Computed values

crystal & symmetry & method & average distance from Pt to its 14 nearest neighbors [Å] & average distance from Pd to its 14 nearest neighbors [Å] \\
\hline
Co$_4$Fe$_4$Mn$_2$PdPt & C2/m, No. 12 & DFT (r2SCAN) & 2.749 & 2.747 \\